Formula & Space group & Case & Theory & Remark & Total spin population on the Al atoms [electrons] & Total spin population on the O atoms [electrons] & Total spin population on the Ta atoms [electrons] \\
\hline
alpha-alumina & R-3c, no. 167 & Ta$_\text{i}$, Q = -1, S = 1, ~C1 & DFT-HSE06 & this charge is never the stable one; the ground state is unsure & 0.27 & 0.50 & 1.23 \\